According to r²SCAN, WNi6Ga in P4/mmm has an atomic volume of 11.3 Å^3/atom.
According to r²SCAN, a defect pair of a substitutional Zn atom and a Ni interstitial in silicon-I has an E_b for (Zn(Si)-Ni(i))⁰ formed from Zn(Si)⁰ + Ni(i)⁰ (positive = bound) of 0.92 eV and an E_b for (Zn(Si)-Ni(i))⁻ formed from Zn(Si)⁻ + Ni(i)⁰ (positive = bound) of 0.69 eV.
At the r²SCAN+U level, NiPdF6(10-11) in R-3 (outermost layer a half layer of Ni, subsurface F) shows a sphere-integrated magnetic moment of the topmost nickel atoms of 1.70 μ_B.
At the r²SCAN+rVV10 level, Cu2Al2Te3S(110) in C2 (outermost layer S, subsurface Al and, on the other side, outermost layer Cu, subsurface Te) shows an average surface formation energy of 0.57 J/m2 and a mean direction-averaged surface stress (tensile positive) of 0.0 N/m.
According to r²SCAN, Er5Mg24(100) in I-43m (outermost layer 2 Mg, subsurface 2 Er) has a tensile surface stress τ averaged over in-plane directions of 0.4 N/m.
According to r²SCAN, Ti3Ni4Sb4(101) in I-42m (outermost layer Sb, subsurface Ni, from the bulk band edges) has an ionisation energy of 4.88 eV.
According to r²SCAN+rVV10 with HSE06 band edges, a N-for-O substitution in shcherbinaite (vanadium(V) oxide) (4e Wyckoff site, (x, y, z) = (0.25, 0.1, 0.49)) has a no. of unpaired electrons for defect charge +3 of 0.00, a no. of unpaired electrons for defect charge +2 of 1, a no. of unpaired electrons for defect charge +1 of 0.00 and a no. of unpaired electrons for defect charge -1 of 0.00.
According to HSE, antisite S on the Zn sublattice in HgZn2S3 in Fdd2 (site at 0 0 1.0, multiplicity 8, Wyckoff letter a) (remark: further charges may be stable) has a (2+/+) thermodynamic transition level above the valence band edge of 0.34 eV, a (2+/+) thermodynamic transition level below the conduction band edge of 1.77 eV, a (+/0) thermodynamic transition level above the valence band edge of 0.89 eV, a (+/0) thermodynamic transition level below the conduction band edge of 1.22 eV, a (0/2-) thermodynamic transition level above the valence band edge of 1.69 eV and a (0/2-) thermodynamic transition level below the conduction band edge of 0.41 eV.
At the r²SCAN with HSE06 band edges level, a vacancy on the La sublattice in La3YO6 in R-3 shows a (2-/3-) thermodynamic transition level above the valence band edge of 1.73 eV and a (2-/3-) thermodynamic transition level below the conduction band edge of 3.65 eV.
According to r²SCAN, molybdenum(VI) oxide(100) in Pna2_1 (outermost layer O, subsurface a half layer of O and Mo) has a tensile surface stress τ averaged over in-plane directions of 1.0 N/m.
At the r²SCAN level, CaVO3(110) in C2/m (outermost layer a half layer of O, subsurface Ca and, on the other side, outermost layer a half layer of O, subsurface V) shows an average surface formation energy of 1.28 J/m2 and a mean direction-averaged surface stress (tensile positive) of -1.7 N/m.
At the r²SCAN+rVV10 level, the (111) surface of Na2Ir(OH)6 in P-1 (ending in 3 H over 3 O) shows an offset of the empty surface band minimum below the bulk CBM of 0.26 eV and a tensile surface stress τ averaged over in-plane directions of 0.2 N/m.